Calculated properties

We ran r²SCAN on Rh3Bi2 (space group R-3m, No. 166) and found that its rigidity modulus is 49 GPa and its modulus of elasticity in tension is 131 GPa. When a (110)-oriented surface of ordered Hf0.5Zr0.5Ru (space group Fm-3m, No. 225) is calculated with r²SCAN, the surface energy γ is 2.39 J/m².